DFT results

compound  case  method  remark  relative enthalpy ΔH at 298 K (isolated reactants taken as zero) [kJ/mol]
reactant complex of the gas-phase reaction MoH2Cp2 + Si(OH)(OSiH3)3 → MoH(OSi(OSiH3)3)Cp2 + H2  singlet; second reactant: a molecular model of a lone silanol; surface modeled: silica  PW6B95-D3(BJ)//ωB97X-D3(BJ)  not checked against measurements  -51.1
the reactant complex of the gas-phase abstraction ScCl3 + H → ScCl2 + HCl  doublet  PW6B95-D3(BJ)//ωB97X-D3(BJ)  not checked against measurements  -20.2